PBE+D3 gives ordered GaSb$_{0.5}$P$_{0.5}$ [#115] a formation energy referenced to the F$\bar{4}$3m phases of GaSb and GaP of 75.37 meV/atom.